DFT results

Calculations on ZnLiNaSe2(010) (C2/m) (film thickness 8.1 Å) with DFT-HSE06 yield a calculated minimum vertical band gap of 2.801 eV.
With DFT (LDA), we obtain for WV2(10-10) (P-3m1) (film thickness 7.3 Å) an electron work function of 4.13 eV.
With HISS, we obtain for HgCuSI (Pna21) a calculated minimum vertical band gap of 2.236 eV.
With DFT-r2SCAN, we obtain for Al4Pt2Rh(0001) (R-3m) (film thickness 13.7 Å) (remark: doubtful) an electron work function of 4.25 eV.
With DFT-PBEsol, we obtain for CdMnMg2S2Te2 (Cm) a maximum spin magnetic moment on a single atom of 4.215 Bohr magnetons and an E_mix (ref. MgCdSTe and MgMnSTe, both Pmc21) of -4.83 meV/atom.
With DFT-HSE06, we obtain for Cs2AgCoI5Cl (Cm) a ΔHf of -0.97 eV atom⁻¹.
Calculations on an Al-for-Pb substitution (Al_Pb) in Pb2Ag5O6 (P-31m) (1/4 substitution) with revTPSS yield a N(E) within ~0.4 eV of EF of 0.074 states/eV per atom.
With DFT-r2SCAN, we obtain for a Ru-for-Ge substitution (Ru_Ge) in L12 Ni3Ge (1/8 substitution) a lattice constant a of 3.541 angstrom, a mean dopant-site bond length (CN = 12) of 2.514 angstrom and a volume change per atom of 0.705 %.
Calculations on a neutral Pt vacancy (V_Pt) in PtLaGe2 (P21/m) (supercell of 32 atoms) with HSEsol yield a N(E) within ~0.4 eV of EF of 0.334 states/eV per atom.
Calculations on CoPt2 (Cmcm) with DFT-PBEsol yield a lattice constant a of 3.759 angstrom, a cell parameter along the b axis of 11.43 angstrom, a lattice constant c of 3.820 angstrom, a mass density of 18.18 g/cm³, an average nearest-neighbor distance ⟨dNN⟩ of 2.627 angstrom and a shortest nearest-neighbor distance of 2.603 angstrom.
Calculations on B3N2P (C222) with DFT-r2SCAN yield a lattice constant a of 3.964 angstrom, a cell parameter along the b axis of 11.84 angstrom and a lattice constant c of 3.962 angstrom.
With DFT-r2SCAN, we obtain for a Cd-for-Al substitution (Cd_Al) (14-fold site) in Al8Cr4La (C2/m) (1/16 substitution) (remark: doubtful: it includes the strain energy of another functional's geometry) a substitution energy E_sub of -1.00 eV.
With MACE-MPA-0 (machine-learned potential), we obtain for PtCaGeSi2(100) (I4mm) (film thickness 8.5 Å) a surface energy of 0.81 J/m2.
Calculations on CrRbC2O6 (R-3) with DFT (LDA) yield a maximum spin magnetic moment on a single atom of 2.991 Bohr magnetons.
With DFT (LDA), we obtain for pyrite-type PbO2(110) (film thickness 3.8 Å) a conduction band minimum below the vacuum level of 6.85 eV.
Calculations on neutral H at an interstitial site (H_i) in ScLiAs2O7 (C2) (supercell of 33 atoms) with DFT-PBEsol yield a total spin moment per cell of 1 Bohr magnetons and a maximum spin magnetic moment on a single atom of 0.142 Bohr magnetons.
With SCAN+rVV10, we obtain for Bi3Rh4PS4 (R3) a lowest photon energy hν with α ≥ 10 μm⁻¹ of 1.231 eV, a R at 589 nm of 50.44 %, a real refractive index (589 nm) of 4.266, an optical extinction coefficient at a wavelength of 589 nm of 2.588, a real refractive index (193 nm) of 1.316 and an optical extinction coefficient at a wavelength of 193 nm of 1.893.
With N12-SX, we obtain for Cu2Ca2PAs (P-6m2) a calculated minimum vertical band gap of 1.237 eV.
With rVV10, we obtain for an isolated sheet of MgTe (R-3m) (number of layers: 2) an ionization potential of 5.78 eV.
With DFT-r2SCAN, we obtain for a neutral Ti vacancy (V_Ti) in Ti2LaSrO6 (I-42m) (supercell of 40 atoms) a mean radial shift ⟨Δr⟩ of the defect's first neighbours (negative if inward) of 0.136 angstrom and a displacement d_max of the most displaced host atom of 0.372 angstrom.
With DFT-PBEsol, we obtain for a neutral C vacancy (V_C) (site 3 of 7) in Ta2Nb3Ti2C7 (Cm) (relative to the pure elements, supercell of 42 atoms) an E_f of 0.35 eV.
With DFT-r2SCAN, we obtain for Sn3SiGe4C8 (Fmm2) a calculated band gap Eg of 1.73 eV.
Calculations on ZrIn2F6 (C2/m) with DFT-HSE06 yield a ΔHf of -2.96 eV atom⁻¹.
With DFT-r2SCAN, we obtain for a (110)-oriented slab of GaZnScCa (approximately 7 Å thick) an electron work function of 3.60 eV.